First-principles data

The (001) surface of Cr2Rh3 (I4/mmm) (9.1 Å film) was studied in HISS, where its electron work function equals 4.36 eV. A neutral Ge vacancy in Ti3GeO8 (P-4m2) (48-atom cell, from the pure elements) was studied in r2SCAN, where its ΔEf equals 11.92 eV. Within PET-OMat-S (machine-learned potential), Ge₅S₆ (#12) is found to have a Hill-averaged shear modulus GH of 27.08 GPa, an E_Hill of 64.93 GPa, a maximum zone-centre phonon frequency ω_max of the modelled cell of 245.1 cm-1, a Poisson's ratio (Voigt–Reuss–Hill average) of 0.199, a polycrystalline longitudinal elastic wave velocity vl of 4.209 km/s and a S-wave velocity of the polycrystalline material of 2.580 km/s. Within PET-OMat-S (machine-learned potential), CoPt₂Al₄ (#10) is found to have a bulk modulus B0 of 151 GPa. the (100) AgPS surface (#62) (film 5.9 angstroms in thickness) was studied in r2SCAN, where its conduction band minimum below the vacuum level equals 4.62 eV. A sheet of CaC₁₂ (#191) (2L) was studied in r2SCAN+D3(BJ), where its average nearest-neighbor distance ⟨dNN⟩ equals 1.525 angstrom, its thickness between the outermost atoms equals 12.23 angstrom and its mean interlayer spacing ⟨d⟩ equals 7.691 angstrom. Pd substituting for Cu in IrRhCuSi (F-43m) (1 in 8) was studied in HSEsol, where its electronic density of states near the Fermi level (within about 0.4 eV) equals 0.284 states/eV per atom. The (0001) surface of Ca2Mg4Zn (R-3m) (22.2 Å film) was studied in HSE06, where its electron work function equals 3.84 eV.